DFT results

- SrHg2Sn2 (C2/m), r2SCAN structure, axes b < c < a: DFT-PBEsol resistivity scaling figure of merit ρλ (constant-λ approximation, from orientation-averaged σ) 38.2 ×10⁻¹⁶ Ω m²
- amorphous oxide with a metal composition of In:Ga:Zn = 4:2:3, O atom (bonded to 2 In and 2 Zn; 3.13 Å from the defect) at an O vacancy holding one H (charge +1; as H on metal; the missing O was bonded to 2 In and 1 Ga; nearest metals Ga at 1.7 Å, In at 2.2 Å, In at 2.3 Å, Zn at 2.7 Å and Zn at 3.5 Å): HSE06 on r²SCAN geometries (remark: such values missed their lab check; a learned potential made the glass) ¹⁷O quadrupole coupling constant (C_Q) -2.19 MHz
- atomic O adsorbed on a free monolayer of MoS2, with one top S in 16 missing, adsorbate density 0.72 nm^-2: r²SCAN+rVV10 shortest bond from adsorbate O to surface Mo 2.06 Å
- substitutional N on the O site in amorphous In-Zn-O (In:Zn = 1:1), at an O site originally bonded to Zn at 1.96 Å, In at 2.09 Å, In at 2.14 Å, Zn at 2.22 Å, Fermi level at the conduction band minimum, against ½N2 and ½O2: DD-PBE0 (remark: a learned potential made the glass; not checked against measurements, and a related check on crystals missed; one site in one model) charged-state formation energy (q = -1) 4.11 eV
- a Ge dangling bond (backed by three Ge) near the interface of SiO2 on Ge(001), 0.7 Å into the Ge from interface 1, total charge +1, reaction: Ge-H + H in a bond of the channel → bare Ge + H2: HISS + transition-state theory with a kT/h prefactor (remark: one path at one site in one model; not checked against measurements) common logarithm of the forward rate coefficient in s⁻¹, with zero-point correction, at 125 °C 1.2, common logarithm of the forward rate coefficient in s⁻¹, with zero-point correction, at 400 °C 6.2, common logarithm of the zero-point-corrected back-reaction rate in s⁻¹ at 125 °C 3.0, common logarithm of the zero-point-corrected back-reaction rate in s⁻¹ at 400 °C 7.3
- gas-phase ion-pair formation e⁻ + AlMe(NEtMe) → AlMe⁺ + NEtMe⁻ + e⁻: ωB97M-V//ωB97X-D3(BJ) (remark: not checked against measurements) thermodynamic threshold (T = 0 K) 9.35 eV
- surface dissociation step CH₃CC* + * → CH₂CC* + H* on Al/Ir-terminated IrAl(110): rev-vdW-DF2 (remark: this method missed its lab check) E_TS − E_IS, with the adsorbed reactant as initial state 1.01 eV
- amorphous In-Ga-Zn oxide (In:Ga:Zn = 5:1:6), H atom (neighbours In at 1.85 Å (which has 4 O), In at 2.13 Å (5 O); nearest O at 2.52 and 2.56 Å) at an O vacancy holding two H (charge 0; as two H on metals; the missing O was bonded to 1 In, 1 Ga and 1 Zn; nearest metals Zn at 1.9 Å, Ga at 1.9 Å, In at 2.3 Å, Zn at 3.4 Å and Zn at 3.5 Å): DFT-r2SCAN (remark: such values missed their lab check, which had only other elements; a learned potential made the glass) ²H quadrupole coupling constant C_Q 0.053 MHz, quadrupolar asymmetry parameter η_Q 0.16
- the reaction Mo(acac)* → Mo(CH3C(O)CC(CH3)O)* + H* on Mo(110), acac: acetylacetonate: RPBE//rev-vdW-DF2 E_TS − E_IS, with the adsorbed reactant as initial state 0.54 eV
- short-circuited W(110)/Hf₀.₅Zr₀.₅O₂(001)/W(110) capacitor with a polar Pca2_1 film, 8 cation planes thick, ordered alloy, bcc W strained to fit the film, abrupt single-domain model, polarization counted from cubic fluorite, with 1 O removed for each outermost cation at its top interface, polarized toward the top interface: TASK on r²SCAN+rVV10 geometries (remark: the same calculation in HSE06 missed its lab check) electron SBH at the interface on the tail side of the polarization vector 1.66 eV, electron barrier height for polarization directed toward the interface 0.60 eV, p-type Schottky barrier with polarisation pointing away from the interface 3.65 eV, hole SBH at the interface on the head side of the polarization vector 4.71 eV
- SiON wet-etch step in which HF₂⁻ cleaves the Si-O bond of the model cluster Si(NH₂)₃-OSiH₃ in water, plus 3 explicit H2O, etchant conc. 1 M, proceeding associatively: r²SCAN-D4/SMD//B3LYP-D4 (remark: this method missed its lab check; probably overstates the barrier, as another protonated group would leave first) Gibbs free energy of activation ΔG‡ at 25 °C for the greatest climb from the reactants or any previously reached minimum 81.5 kJ/mol, base-10 logarithm of the per-bond Eyring rate in s⁻¹ at 25 °C and an etchant concentration of 1 mol L⁻¹ -1.5
- gas-phase dissociation Ru(PhEt)(C4H6) → Ru(C4H6) + PhEt, PhEt: ethylbenzene, ligand: butadiene: ωB97M-V//ωB97X-D3(BJ) (remark: not checked against measurements) D_0 3.07 eV
- otherwise H-terminated 4H-SiC(0001) with bilayer steps, reaction C2H2(g) → C2H2* (addition to dangling bonds; one C atom bonds to each site) at two neighbouring atoms of a step's edge (bare C and bare C), slab model with a 2.62 nm² lateral cell: r²SCAN+rVV10 final-state C–C bond length for the shorter of the two newly formed bonds 1.52 Å, length of the longer of the two new C–C bonds in the product 1.52 Å
- low quartz (SiO₂), defect pair of carbon incorporated on the oxygen sublattice and phosphorus incorporated on the silicon sublattice, charge 0, spin 1/2, about C1 symmetry, nucleus: O with 2 Si at 1.60 to 1.63 Å, 2.85 Å from the atom with the most spin: DFT-HSE06 principal component of A(¹⁷O) with the smallest absolute value 0.21 MHz, intermediate-magnitude principal value of the ¹⁷O hyperfine tensor 0.57 MHz, principal component of A(¹⁷O) with the largest absolute value -4.17 MHz, core spin-polarisation contribution to A_iso(¹⁷O) 1.07 MHz
- monoclinic HfO2 (P21/c), interstitial Ir, net spin 0 μB at charge +1 and 1 μB at charge 0: DFT-HSE06 (remark: one charge is never the lowest (negative U); such energies were too low in their lab check) vertical photoionisation energy for electron release from charge state 0 2.70 eV
- gas-phase reaction GaH3 → GaH + H2: PBE0-D3(BJ) magnitude of the imaginary frequency at the transition state 1206 cm^-1, shortest Ga-H distance in the transition state (breaking bond) 1.543 Å, longest Ga-H distance in the transition state (breaking bond) 1.804 Å, transition-state H-H bond length (bond being formed) 1.469 Å
- dimerized silicon (100)-(2×1) with one Si–H bond per dimer atom, reaction Si-H* + AlMe2(OiPr) → Si-Me* + AlHMe(OiPr) (ligand's swap with surface hydrogen), simulation box cross-sectional area: 1.18 nm2: HSE06-D3(BJ)//r²SCAN+rVV10 with a CCSD(T) cluster correction (remark: not checked against measurements) adsorption energy prior to reaction (negative values indicate binding) -0.61 eV, energy of the separated products relative to the separated reactants -0.02 eV, E(adsorbed products before desorption) − E(separated reactants) -0.42 eV, energy of desorption of the volatile reaction product 0.39 eV
- anatase TiO₂ supercell of 8 formula units with 2 Ti replaced by Al and 1 O vacancy, lowest arrangement found, (101) film at -2% biaxial strain, space group P1, the ideal anatase cell's axes, single domain at 0 K and fixed strain: DFT (LDA) (remark: the same calculation in r2SCAN+rVV10 missed its lab check; the anatase cell is partly reconstructed; functionals give different space groups; for one orientation of the dopants) effective out-of-plane k value over ±1 MV/cm 16.6, P(1 MV/cm) − P(0) along the film normal 1.38 μC cm⁻², out-of-plane energy storage density at 1 MV/cm 0.69 J/cm³
- the reaction CO* → C* + O* on Si-terminated C49-TiSi2(021) (axes a < c < b): rev-vdW-DF2 (remark: not checked against measurements) reaction energy for separately adsorbed reactants and products -1.69 eV
- an extra Mo atom in borosilicate glass with four B to 15 Si, charge 0, mean over cells: DFT-r2SCAN (remark: not checked against measurements; the glass is a bond-switching model) activation barrier for moving 10 Å from the ground-state site 1.83 eV
- HfZrO4 (P-1), La on Hf's site, an ordered alloy: DFT-HSE06 (remark: not checked against measurements) q_max (stable charge states) 1 e, lowest value of q among the stable charge states -1 e
- cyclo[CH₂CH₂CH₂CH₂CH₂CH₂] surface species on cobalt (0001): rev-vdW-DF2 (remark: this method missed its lab check) adsorption energy E_ads (negative = bound) -0.58 eV, formation energy with CH₄(g) and H₂(g) as reference states 3.23 eV
- GaN (P63mc) with Se on 2.08% of the N sites (9.2×10²⁰ cm⁻³), periodic array of neutral dopants, at the undoped r2SCAN lattice, no spin-orbit coupling: HSE06 on r²SCAN geometries (remark: not checked against measurements) shift of the valence band maximum on doping, referenced to the host atomic cores -0.011 eV, Bloch spectral weight of the VB edge 98 %, selenium character of the valence band edge 2.5 %, doping-induced conduction band edge shift (aligned at the host cores) -0.105 eV, retained spectral weight at the conduction band minimum (CBM) 97 %, percentage contribution of selenium to the conduction band minimum (CBM) 0.7 %
- amorphous Ga2O3, O atom (bonded to 3 Ga; 2.56 Å from the defect) at interstitial H (charge -1; as H on metal; nearest metals Ga at 1.5 Å, Ga at 2.3 Å, Ga at 3.0 Å, Ga at 3.4 Å and Ga at 3.5 Å): DFT-r2SCAN (remark: not checked against measurements; a learned potential made the glass; usually not the lowest form at this charge; includes a lasting rearrangement of the glass; without the cell's charged background, about 0.2 eV higher per unit of positive charge; with the core hole its sign may differ) initial-state O 1s core-level shift (CLS) from the mean O binding energy in the defect-free film 0.38 eV, initial-state O 1s core-level shift (CLS) from the same atom's binding energy in the pristine structure 0.10 eV
- the gas-phase ion-pair formation e⁻ + ZrCpH → ZrCp⁺ + H⁻ + e⁻: r²SCAN-D4//ωB97X-D3(BJ) (remark: not checked against measurements) thermodynamic threshold (T = 0 K) 7.87 eV
- amorphous oxide with a metal composition of In:Ga:Zn = 3:1:2, Ga atom (with a share of the trapped electrons; neighbours O at 1.86, 1.88 and 1.97 Å; nearest metal In at 2.61 Å; 4.73 Å from the defect) at interstitial H (charge -1; as a hydroxyl; nearest metals In at 2.3 Å, In at 2.4 Å, In at 2.4 Å, In at 2.8 Å and In at 2.9 Å): LAK ΔSCF on r²SCAN geometries (remark: not checked against measurements; a learned potential made the glass; it may ionize in a larger cell; metals trap two of the electrons, and in HSE06 such forms are almost never as stable as charge +1; without the cell's charged background, about 0.2 eV higher per unit of positive charge) Ga 2p core-level binding energy shift relative to the Ga average in the defect-free film -0.56 eV
- Cu₂O(100) with bridging OH at an areal density of 5.6/nm², standing in for copper's native oxide, H2O adsorbed on a full inhibitor layer of bis(dimethylamino)dimethylsilane (bound by SiMe2(NMe2)2 + H* → SiC4H12N* + C2H7N; 1.4 per nm²), 10 Pa gas pressure, 1.43 nm² cell: transition-state theory on r²SCAN+rVV10 (remark: this method missed its lab check on layers' densities and losses) base-10 logarithm of the equilibrium fractional coverage of the intact adsorbate at 250 °C, without reactions -5.7
- 4-atom Cu cluster on Ru(0001), with a full layer of H in fcc hollows, most stable configuration found, no reaction with the surface: DFT-PBEsol (remark: the same calculation in r2SCAN+rVV10 missed its lab check; rests on an intact structure that is metastable against reacting with the surface) energy gain per atom on clustering of isolated adatoms (positive if clustering is favorable) 0.42 eV, energy cost of splitting off one atom as an isolated adatom 0.35 eV, formation energy per atom relative to the bulk metal 0.84 eV, E_b = (E_slab + n E_atom − E_cluster/slab)/n 3.23 eV, splitting energy into 2-atom + 2-atom adsorbed clusters 0.91 eV
- (0001)-oriented wurtzite AlN between shorted (110)-oriented tantalum electrodes, 8 cation planes thick, bcc Ta strained to fit the film, abrupt single-domain model, planes counted from the interface that the polarization points away from: r²SCAN+rVV10 (remark: not checked against measurements) local cation–anion polar displacement normal to the interface at cation plane 1 0.59 Å, local cation–anion polar displacement normal to the interface at cation plane 2 0.60 Å, local cation–anion polar displacement normal to the interface at cation plane 3 0.60 Å, local cation–anion polar displacement normal to the interface at cation plane 4 0.60 Å, local cation–anion polar displacement normal to the interface at cation plane 5 0.60 Å, local cation–anion polar displacement normal to the interface at cation plane 6 0.60 Å
- W (Im-3m, No. 229), sulfur at an interstitial site: RPBE (remark: not checked against measurements; may not be converged with the cell's size) relative formation energy of S (most stable site = 0) 3.25 eV
- COOH* → CO₂* + H* on Pt(111): harmonic transition-state theory on RPBE//rev-vdW-DF2 log₁₀ of the forward rate constant k_f (s⁻¹) at 200 °C 8.9, log₁₀ of the forward rate constant k_f (s⁻¹) at 300 °C 9.8, log₁₀ of the forward rate constant k_f (s⁻¹) at 400 °C 10.4, log10 of the reverse rate coefficient in s⁻¹ per surface site at 300 °C, for unit coverages of the reacting species 2.5
- C (Fd-3m), interstitial W: DFT-HSE06 (remark: a lower state may be missing; not converged with the cell's size; this method missed its lab check on levels) zero-phonon line for electron capture in charge state +1 4.42 eV, Franck-Condon shift d_FC for capture of an electron by a center of charge +1 0.43 eV, mean phonon energy E_ph for capture of an electron by the +1 charge state 101 meV, lower bound on the HR factor for electron capture at charge +1 4.2, classical electron capture barrier ΔE_b (initial charge +1) 9.31 eV, PL peak position for radiative electron capture by the +1 charge state 3.99 eV